Calculated properties

crystal, space group, functional, "normalized volume derivative of the magnetic moment, (V/M)(dM/dV)", K [GPa]
Hf2CoIr, Fm-3m, r2SCAN meta-GGA, 0.78, 185
TiV5, P-1, r2SCAN meta-GGA, 8.82, 142